Computed values

crystal, symmetry, system, theory, remark, result, experiment
"Cl adsorbed on clean Ir(111), coverage 3.9 nm⁻²", -, surface unit cell of 0.76 nm², RPBE//r2SCAN+rVV10, r2SCAN+rVV10 missed its lab check on level shifts, surface work function 4.77 eV; change in work function from the unmodified surface -0.59 eV, -
monoclinic (P21/c) Hf0.5Zr0.5O2 with La on 3.12% of the cation sites and F on 1.56% of the anion sites, -, "stress-free, one quasi-random Zr16Hf15LaO63F cell", HSE, not checked against measurements, calculated E_gap (counting any defect levels) 5.5 eV, -
reaction of aqueous HF with GeH(SiH3)2-H (a cluster model of SiGe) that breaks the Ge-H bond, -, "explicit solvation by 3 extra waters, 1 molar etchant, direct channel, not via an adduct", ωB97M-V/SMD//B3LYP-D4, this method missed its lab check; ωB97M-V's barriers for Ge and SiGe are far above those from measured etch rates, maximum Gibbs energy rise from the reactants or any minimum to a later transition state at 25 °C 147.0 kJ/mol; log10 of the Eyring rate constant per bond (s⁻¹) at 25 °C and 1 M etchant -13.0; decimal logarithm of the second-order Eyring rate coefficient per bond in dm³ mol⁻¹ s⁻¹ at 25 °C and infinite dilution -13.0, -
transition state in the aqueous cleavage of the Si-C bond of Si(OH)2F-CH2SiH3 (a cluster model of SiC or SiCO) by HF, -, "3 further explicit waters, etchant at 1 mol/L, direct path with no adduct; at this point: Si-F forms, Si-C breaks and 3 H transfers", B3LYP-D4/C-PCM, -, d(Si–C) for the bond to the leaving group 2.017 Å; magnitude of the unstable-mode frequency 661 cm⁻¹; incipient Si–F bond length 1.736 Å; angle θ between the incipient bond and the bond to the leaving group (LG) 85 °, -
Ag, Fm-3m, "P on Ag's site at the intrinsic stacking fault on (111), vs. its position in the bulk host", PBEsol on rescaled r2SCAN geometries (VASP), not checked against measurements, "relative energy of the site with local hexagonal stacking at a distance of 1.2 Å from the middle of the fault -0.071 eV; E_seg (cubic stacking, 3.6 Å from the fault midplane) -0.035 eV", -
substitutional Sb on Si sites at the (101) twin boundary of C54-TiSi2, -, "area per solute 0.80 nm², axis convention a < b < c", RPBE, not checked against measurements, "minimum segregation energy over all sites, relative to a substitutional site in bulk TiSi2 (negative if bound) 0.25 eV", -
anatase TiO2, -, "(100) film at -3% biaxial strain, space group Imma", r2SCAN+rVV10, not checked against measurements; its symmetry isn't settled, "strain energy referenced to the fully relaxed, stress-free cell 68.3 meV per formula unit; average in-plane stress σ_avg (> 0 for tension) -11.7 GPa", -
the gas-phase dissociative electron attachment e⁻ + ZnF(acac) → ZnF⁻ + acac, -, acac: acetylacetonato, PBE0-D3(BJ)//ωB97X-D3(BJ), not checked against measurements, reaction threshold energy from thermochemistry at 0 K 2.10 eV, -
α-cristobalite SiO2(101) with 4.9 Si-H per nm², -, "etch step (*O)3SiH + HF(g) + H2O(g) → (*O)3SiF + H2(g) + H2O(g) (HF replacing H, with H2O as the proton's relay), 1.63 nm² cell", HSE06-D3(BJ)//r2SCAN+rVV10 with a ωB97M-V cluster correction, not checked against measurements, "E_coads (both molecules before reaction, negative when bound) -0.72 eV; overall reaction energy (isolated reactants to isolated products) -1.41 eV; final-state energy relative to the separated reactants (products still adsorbed) -1.65 eV; energy change on desorption of both gaseous product molecules 0.24 eV", -
ZrO2 (bulk), P21/c, etch reaction ZrO2(s) + 4 Hacac(g) → Zr(acac)4(g) + 2 H2O(g), rev-vdW-DF2//r2SCAN+rVV10, only r2SCAN+rVV10 has a lab check's verdict, overall reaction energy per removed atom 0.05 eV, -
bare TiN(100) surface, -, "reaction RuO4 → RuO4* (between the inhibitors) at a full inhibitor layer of benzotriazole (bound by benzotriazole → C6H4N3* + ½ H2; 5.0 per nm²), less one molecule per cell,, 1.78 nm² surface unit cell", optB88-vdW//r2SCAN+rVV10, "not checked against measurements; the adsorbed precursor is ionized, so this holds only at about one per cell; the top may be a constrained point on the way into the layer", "ETS − EIS, with the adsorbed state as initial state (IS) 0.95 eV", -
the reaction CHCHC(CHC)CHC* → CCHC(CHC)CHC* + H* on Co(0001), -, -, optB88-vdW//rev-vdW-DF2, the same calculation in rev-vdW-DF2 missed its lab check, barrier height from the adsorbed reactant to the transition state 0.57 eV, -
clean C54 TiSi2(001) versus amorphous SiO2 with 4.1 OH groups per nm², -, "initial uptake of HfCl4 with no inhibitor, 10 Pa precursor partial pressure", transition-state theory on r2SCAN+rVV10 (no better than guessing on published processes), "this method missed its lab check on sticking probabilities; first steps on ideal surfaces, not a film's selectivity; one patch of a glass that a learned potential made; the slab has a lower form; this approach missed its lab check on selectivity; uptake on TiSi2(001) may be too high", "lg of the uptake rate on TiSi2(001) relative to that on SiO2, at 150 °C 0.0; lg of the uptake rate on TiSi2(001) relative to that on SiO2, at 250 °C 0.0; lg of the uptake rate on TiSi2(001) relative to that on SiO2, at 350 °C 0.0", -
hexagonal B2Nb, -, -, GGA-PBEsol, -, lattice parameter a 3.0958 Å; unit-cell edge length c 3.2882 Å, "a = 3.1, c = 3.264 Å (C32, Nb-rich)"
splitting of an adsorbed CCCC molecule into 2 C2 adspecies on Mo(321), -, -, harmonic transition-state theory on optB88-vdW//rev-vdW-DF2, the same calculation in rev-vdW-DF2 missed its lab check on barriers, log10(kf/s⁻¹) at 200 °C 10.9; log10(kf/s⁻¹) at 300 °C 11.3; log10(kf/s⁻¹) at 400 °C 11.5; base-10 logarithm of the per-site reverse rate constant in s⁻¹ at 300 °C and unit coverages 1.2, -
"monoclinic ZrO2(-111), hydroxylated (4.5 bridging OH per nm²)", -, "reaction Hf(MeCp)2Me2 → Hf(MeCp)2Me* + Me* (Hf(MeCp)2Me2 = dimethylbis(methylcyclopentadienyl)hafnium), 1.33 nm² surface unit cell", HSE06-D3(BJ)//r2SCAN+rVV10, r2SCAN+rVV10 missed its lab check on barriers, "ETS − EIS, with the adsorbed state as initial state (IS) 0.53 eV; ETS relative to the separated reactants -0.83 eV", -
one Si atom filling a single Al vacancy in the top atomic layer of the Al-terminated (110) facet of Al3Ti, -, -, rev-vdW-DF2, -, Δz of Si from the topmost clean-surface atoms (positive outward) -0.20 Å; off-centre displacement of the silicon atom 0.20 Å; r(Si–nearest Al) 2.50 Å; r(Si–nearest Ti) 2.70 Å; Bader charge on Si -1.65 e; maximum relaxation distance of any host atom 0.06 Å, -
RuSi, Pm-3m, interstitial H, GGA-PBEsol, not checked against measurements, "formation energy above that of the most favorable H site, at the Ru-rich extreme where the formation energy of a native defect falls to zero 1.04 eV; formation energy above that of the most favorable H site, at the Si-rich extreme where the formation energy of a native defect falls to zero 0.93 eV; defect formation energy relative to the lowest-energy H site, with chemical potentials halfway between their extremes 0.27 eV", -
"hexafluoroacetylacetone (enol) adsorbed on θ-TaN(0001), with a full layer of NH in the places of the next N", -, "adsorbed as the whole molecule, 1.12 per square nanometre", r2SCAN+rVV10, an idealized termination, "shortest N-H···O hydrogen bond length, from surface H to acceptor O 2.29 Å; largest change in carbon-oxygen bond length on adsorption 0.020 Å; largest change in carbon-fluorine bond length on adsorption 0.013 Å; largest change in carbon-carbon bond length on adsorption -0.010 Å", -
IrSi, Pnma, "O trapped at a vacancy of Ir, O coordination: 2 Si + 1 Ir", r²SCAN, "rough, from a coarse k-mesh", relaxation volume ΔV_rel 1.3 Å³, -
N/Rh(100) penetration TS, -, "1.7 N atoms per nm², between the lowest-energy surface and subsurface (depth ≤ 2.15 Å) sites", rev-vdW-DF2, -, Δz of N from the topmost clean-surface atoms (positive outward) -0.27 Å; r(N–nearest Rh) 1.85 Å; Bader charge on N -0.74 e, -
O vacancy near the interface in Hf0.5Zr0.5O2/SiO2/Si(001), -, "0.9 Å into the amorphous Hf0.5Zr0.5O2 from interface 3, the second interface of SiO2 with Hf0.5Zr0.5O2, at a site bonded to 1 Si + 2 Zr", r²SCAN, one site in one model; shallow levels aren't counted, stable charge state throughout the Si band gap 0.00 e, -
aqueous cleavage of the Si-N bond of Si(NH2)2F-NHSiH3 (a cluster model of silicon nitride) by H2O2 (keeping its O-O bond), -, "3 additional explicit water molecules, 1 M etchant, associative pathway, not the lowest path found", ωB97M-V/C-PCM//B3LYP-D4, this method missed its lab check; a structure keeps a stray imaginary mode; ωB97M-V's Si-N barriers are far below those from measured etch rates, maximum Gibbs energy rise from the reactants or any minimum to a later transition state at 25 °C 64.3 kJ/mol, -
interstitial H near the interface of amorphous HfO2 on amorphous InGa3Zn2O8, -, "0.2 Å into the amorphous InGa3Zn2O8 from interface 1, bonded to 1 O at charge +1, bonded to 1 Hf + 1 Zn at charge -1", HISS, one site in one model; shallow levels aren't counted, lowest-formation-energy charge state across the whole amorphous InGa3Zn2O8 band gap 1 e, -
(10-10) surface of wurtzite ZnO with 4.5 HF per nm² adsorbed on the bare surface, -, surface unit cell of 1.34 nm², r2SCAN+rVV10, "a rebuilt layer, which a real surface needn't reach", mean atoms-in-molecules (AIM) charge by Bader partitioning for added H with O coordination number 1 0.64 e; average H-O distance for added H with 1 bonded O neighbors 0.990 Å, -
OH-terminated amorphous InGaZnO4 (6.9 OH nm⁻²), -, "Cl atom (in Cl4Ta; bonded to Ta) of reacted TaCl5 (split into Cl4Ta (on In and O) and Cl (on Ga)), adsorbed at an areal density of 0.86/nm²", r2SCAN+rVV10, "one small patch, and a learned potential made the glass; the surface is metastable, as it has a lower form; other products may be lower", d(Cl–Ta) 2.36 Å; vertical offset Δz from the highest non-H atom of the pre-adsorption surface 2.8 Å, -
AbC AbC stacking configuration of the parallel SnSe2-on-HfSe2 bilayer, -, "stacking order: bottom → top, anions: uppercase, in-plane lattices: strained to match", rev-vdW-DF2, not checked against measurements, VB edge position relative to E_vac on the upper side -5.870 eV; conduction band edge Ec relative to the vacuum level on the upper side -5.430 eV, -
Al2CuIr, Cmme, "crystal structure from r2SCAN, cell edges a, c, b in order of increasing length", r2SCAN + spin-orbit coupling + Boltzmann transport with a constant relaxation time, the same calculation in r2SCAN missed its lab check on Hall coefficients for a constant mean free path; a component's sign depends on the scattering that is assumed; so anisotropic that a polycrystal's value can lie far from the mean, "ordinary Hall coefficient R0 at 295 K in a weak field parallel to a (negative for electron-like carriers) 65.8 ×10⁻¹⁰ m³/C; ordinary Hall effect (OHE) coefficient in a weak b-axis magnetic field at 295 K (negative for electrons) 30.9 ×10⁻¹⁰ m³/C; low-field ordinary Hall coefficient RH at 295 K for B ∥ c 26.0 ×10⁻¹⁰ m³/C; ordinary RH at 295 K (low-field limit, directional average, negative if electron-like) 40.9 ×10⁻¹⁰ m³/C", -
aqueous half-reaction [Ge(OH)4] + 2 H⁺ + 2 e⁻ ⇌ [Ge(OH)2(H2O)] + H2O, -, -, r2SCAN-D4/SMD//B3LYP-D4 with 12 explicit outer waters, the method's mean absolute error on like measurements is 0.30 V, standard half-cell reduction potential versus SHE -0.36 V, -
SbCl⁻ + Br dissociation channel of electron attachment to an isolated SbClBr molecule, -, -, CCSD(T)//ωB97X-D3(BJ), not checked against measurements, reaction threshold energy from thermochemistry at 0 K 1.09 eV, -
the reaction cyclo[C(CH2CH3)CH2CH2CH2CH2]* → cyclo[C(CH2CH3)CH2CH2CH2CH]* + H* on Ni/Si-terminated NiSi(010) (axes b < a < c), -, -, r2SCAN+rVV10//rev-vdW-DF2, not checked against measurements, energy of reaction with all species adsorbed separately -0.81 eV, -
amorphous InGaZnO_x (In/Ga/Zn molar ratio 1/1/4), -, "Zn atom (bonded to 4 O; to 5 O without the defect; 2.69 Å from the defect) at interstitial H (charge +1; as a hydroxyl; nearest metals Ga at 2.5 Å, Zn at 2.5 Å, Zn at 2.6 Å, Zn at 2.7 Å and In at 2.8 Å)", r²SCAN, such values missed their lab check; a learned potential made the glass, QCC C_Q for Zn-67 16.5 MHz; electric-field-gradient (EFG) asymmetry η 0.71, -